We ran r²SCAN on NiPt (space group Pm-3m) (on the lattice of NiAl) (remark: without LO-TO splitting) and found that its highest Γ-point phonon frequency is 265 cm-1.
We ran HSE on CuAgPb₂N₂O₂ (space group Pm, #6) (remark: doubtful: it relaxed to a cell whose proportions differ from the given one's by over 8%) and found that its enthalpy of formation is 0.3 eV per atom.